Computed values

compound	space group	case	method	remark	result
Hf6PtSn	P-3	(0001) biaxial strain, ε = +1.5%	r²SCAN	-	average volume per atom 20.8 Å³/atom
Rh4Pt6NiRu	P-1	-	PBEsol	-	mean density of states in a window of roughly ±0.4 eV centred on EF 1.467 states/eV per atom; spin polarization near EF -1.28 %; maximum site-projected spin moment 0.361 Bohr magnetons
Ta2Sn3S10	P-3m1	-	LDA	-	mean density of states in a window of roughly ±0.4 eV centred on EF 0.259 states/eV per atom
Mo2IrNiSi2	F-43m	-	optPBE-vdW	doubtful: it includes the strain energy of another functional's geometry	formation energy from the elements -0.04 eV/atom
HfTiRhCu3	P4mm	on the lattice of HfTiRhAu3	PBEsol	-	optical reflectivity at a wavelength of 589 nm 51.26 %; refractive index n (λ = 589 nm) 3.359; optical constant k at λ = 589 nm 2.927; refractive index n (λ = 193 nm) 0.990; optical constant k at λ = 193 nm 2.038
Cs2SrClI3	Immm	-	PBEsol	-	lowest optical phonon frequency at Γ (imaginary shown as negative) -30.51 cm-1
BaYSe2F	P4/mmm	-	GLLB-SC	-	effective mass of electrons 0.37 m0
Rb3Ag3As2	R-3m	-	SCAN	-	computed bandgap energy 1.60 eV
Ru2PdNi3GeSi2	Ama2	-	PBEsol	-	mean density of states in a window of roughly ±0.4 eV centred on EF 0.602 states/eV per atom; E_rel (reference: Amm2 ordering, 67% unlike pairs) -0.969 meV/atom
InNi7O12	Im-3	-	CHGNet 0.3.0 (machine-learned potential)	-	average volume per atom 9.6 Å³/atom
La6Mn2InGaS14	P3	alternating spin-up and spin-down (0001) planes	HSE06	-	ρ 4.651 g/cm³; avg. NN distance rNN 2.553 Å
La2Ag3Pd	Pmm2	-	AM05	doubtful: it includes the strain energy of another functional's geometry	formation energy from the elements -0.37 eV/atom